First-principles data

## AgRb₂Sb in Cmcm, no. 63
r2SCAN+rVV10 results
cell volume per atom: 37 A^3/atom

## Ga₂Au₂K in Pmmn, no. 59
r²SCAN results
formation energy: -0.3 eV atom⁻¹